{"compound": "a-InGaZnO (In:Ga:Zn = 2:2:1)", "system": "O atom (neighbours Zn at 1.86 Å (which has 4 O), Zn at 1.86 Å (5 O), In at 2.07 Å (6 O); 2.75 Å from the defect) at interstitial H (charge -1; as H on metal; nearest metals Zn at 1.6 Å, In at 1.9 Å, In at 3.0 Å, Zn at 3.3 Å and Zn at 3.3 Å)", "method": "r²SCAN ΔSCF", "remark": "not checked against measurements; a learned potential made the glass; usually not the lowest form at this charge; includes a lasting rearrangement of the glass; without the cell's charged background, about 0.2 eV higher per unit of positive charge", "XPS chemical shift ΔEb of the O 1s level relative to its mean in the defect-free film [eV]": -0.85}
{"compound": "ThSi2-type barium digermanide", "system": "relaxed using the r2SCAN functional", "method": "r²SCAN + SOC", "resistivity–mean free path product for transport along a, constant-λ approximation [×10⁻¹⁶ Ω m²]": 28.5, "product of bulk resistivity and electron mean free path for current along c, with constant mean free path [×10⁻¹⁶ Ω m²]": 45.1, "constant-mean-free-path ρλ (harmonic mean over the three principal axes) [×10⁻¹⁶ Ω m²]": 32.4}
{"compound": "SiO2 (amorphous, F coverage 4.1 nm⁻²)", "system": "etch step (*O)2SiF2 + HF(g) → (*O)SiF3 + *OH (HF breaking the Si-O back bond), site: Si, initial bonds: F 1.56 Å, F 1.58 Å, O 1.60 Å, O 1.61 Å, bond broken: 1.61 Å, cell area: 1.45 nm²", "method": "transition-state theory on r²SCAN+rVV10", "remark": "this method missed its lab check on barriers; one patch of a glass that a learned potential made; one site of one small amorphous model; the surface is metastable, as it has a lower form", "log10 of the forward rate per vacant site (s⁻¹) from the gas at a reactant partial pressure of 1 Torr and 25 °C": -8.9, "log10 of the forward rate per vacant site (s⁻¹) from the gas at a reactant partial pressure of 1 Torr and 250 °C": -4.1, "log10 of the forward rate per vacant site (s⁻¹) from the gas at a reactant partial pressure of 1 Torr and 600 °C": -1.5, "log10 of the rate constant in s⁻¹ for reaction from the adsorbed state at 25 °C": -4.5, "log10 of the rate constant in s⁻¹ for reaction from the adsorbed state at 250 °C": 2.4, "log10 of the rate constant in s⁻¹ for reaction from the adsorbed state at 600 °C": 6.1}
{"compound": "amorphous InGaZnO4", "system": "Zn atom (bonded to 4 O; 3.91 Å from the defect) at interstitial H (charge -1; as H on metal; nearest metals Zn at 1.6 Å, In at 1.9 Å, Zn at 2.6 Å, Ga at 3.0 Å and In at 3.3 Å)", "method": "LAK on r²SCAN geometries", "remark": "such values missed their lab check; a learned potential made the glass; usually not the lowest form at this charge; the sign means little, as η is near 1", "QCC C_Q for Zn-67 [MHz]": 17.5}
{"compound": "tetragonal (P42/nmc) ZrO2 with La on 12.5% of the cation sites and Nb on 12.5% of the cation sites", "system": "stress-free, one quasi-random Zr24La4Nb4O64 cell", "method": "GGA-PBEsol", "remark": "the same calculation in r2SCAN+rVV10 missed its lab check; the tetragonal cell is distorted, and is tetragonal only on average", "average low-frequency dielectric constant at constant strain": 38.9, "lowest eigenvalue of the clamped static dielectric tensor": 26.6, "intermediate principal static dielectric constant (strain-clamped)": 44.0, "highest principal component of the static clamped-strain permittivity": 46.1}
{"compound": "polar o-phase of ZrO2 (Pca2₁)", "system": "(111) orientation, +2% biaxial strain, uniform P reversal, polar ↔ spacer layer exchange", "method": "r²SCAN+rVV10", "remark": "another path to the same state is lower", "volume per cation site (TS) [Å³]": 36.05, "calculated energy gap (at the transition state) [eV]": 4.90}
{"compound": "iridium monosilicide (IrSi)", "space_group": "Pnma, No. 62", "system": "interstitial nitrogen diffusion", "method": "r²SCAN", "remark": "not checked against measurements; reaching this path from the most stable site may cost more", "activation energy for migration along [010] neglecting zero-point energy [eV]": 1.23, "ZPE-corrected diffusion barrier along [010] [eV]": 1.19}
{"compound": "S-covered RuAl(110) at a coverage of 12.0 S atoms/nm², starting from the clean surface", "system": "periodic surface cell, 1.00 nm² in area", "method": "RPBE//r²SCAN+rVV10", "remark": "a rebuilt layer, which a real surface needn't reach; r2SCAN+rVV10 missed its lab check on level shifts; r2SCAN+rVV10's magnetism here may be an artefact", "work function [eV]": 5.88, "modification-induced work function change, ΔΦ [eV]": 1.29}